Calculated properties

At the DFT (PBEsol) level, the band of the rock of CH3 bonded to C (mixed with the twist of CH2 bonded to C and Si; wag of CH2 bonded to C and Si; the higher in wavenumber of 2 such; one mode per cell) at the reacting site before the step O-H* + O-Si(nPr)Cl2* → (O)2Si(nPr)Cl* + HCl (earlier: Si(nPr)Cl3 binds at O-H and loses Cl as HCl) on amorphous SiO2 with 4.1 OH per nm² (1.5 nm² cell) (remark: not checked against measurements; one small patch, and a learned potential made the glass) shows an infrared band strength per cell for out-of-plane polarisation of 0.0 km/mol.